Computed values

When triclinic C14H6Ag2N2O10U (P-1, No. 2) is calculated with r2SCAN+rVV10, the volume per atom is 11.0 Å³ per atom.
When tetragonal ZnMnCr2 (P4mm, No. 99) is calculated with r²SCAN, the volume per atom is 14.1 Å³ per atom.
We ran r²SCAN on tetragonal Cu2K2CsF7 (I4/mmm, No. 139) and found that its volume per atom is 15.1 Å³ per atom.
We ran r2SCAN+U on Rb2NaUCl8 (P2/m) and found that its volume per atom is 37.0 Å³ per atom.
When monoclinic C2H4F7OSb (P21/c, No. 14) is calculated with r2SCAN+rVV10, the volume per atom is 11.0 Å³ per atom.
When monoclinic Ga2Pt2Ti3 (C2/m, No. 12) is calculated with r²SCAN, the volume per atom is 15.7 Å³ per atom.
When clinopyroxene MnCaGe2O6 is calculated with r2SCAN+U, the volume per atom is 12.4 Å³ per atom.
We ran r²SCAN on Ti8MoAl2 (C2/m) and found that its volume per atom is 16.8 Å³ per atom.